First-principles data

With GGA-PBEsol, we obtain for substitutional S on the Se site (SSe) (3-fold site) in a sheet of SbSe₂ (1 in every 48 substituted) a VBM depth below vacuum of 5.06 eV.

With r2SCAN+D3(BJ), we obtain for 2H-VSe2 (P63/mmc) an a of 3.331 angstrom and a lattice parameter c of 12.67 angstrom.

With GGA-PBEsol, we obtain for a neutral In vacancy in ZrAg2In (Fm-3m) (32-atom cell) a density of states within about 0.4 eV of the Fermi energy of 0.383 states/eV per atom.

Calculations on a Fr₄TlBr₅(110) slab (I4) (d_slab = 16.0 Å) with LAK (remark: doubtful: it includes the strain energy of another functional's geometry) yield a surface energy σ of 0.18 J m-2.

With GGA-PBEsol, we obtain for a TiAgZnIn(110) slab (P4mm) (d_slab = 4.2 Å) a density of states within about 0.2 eV of the Fermi energy of 1.033 states/eV per atom.

With GGA-PBEsol, we obtain for neutral Cu in an interstitial position (Cuᵢ) in La₃CoGaS₇ (P6₃) (pure-element reservoirs, 24-atom supercell) a formation energy of 0.53 eV.

Calculations on substitutional In on the Mg site (InMg) (site 2 of 2) in SrMg₂Pt (R3m) (25% In-doped) with LDA yield a density of states within about 0.4 eV of the Fermi energy of 0.538 states/eV per atom.

Calculations on a neutral H interstitial in CuO (I4/m) (32-atom cell) with GGA-PBEsol yield a density of states within about 0.4 eV of the Fermi energy of 0.533 states/eV per atom.

With GGA-PBEsol, we obtain for substitutional Se on the P site (SeP) (site 6 of 6) in InGa₂P₃ (Pm) (1 in every 12 substituted) (remark: doubtful) a ΔE_sub of 0.36 eV.

With GGA-PBEsol, we obtain for InBNP (Cm) a density of states within about 0.2 eV of the Fermi energy of 0.253 states/eV per atom.

With GGA-PBEsol, we obtain for Y substituting for Sc (6-fold site) in Sc4ZnN3 (P63/mmc) (4.17% Y) a density of states within about 0.4 eV of the Fermi energy of 0.412 states/eV per atom.

Calculations on V₇Ru (Im3̄m) with r²SCAN yield a density of states within about 0.4 eV of the Fermi energy of 1.284 states/eV per atom.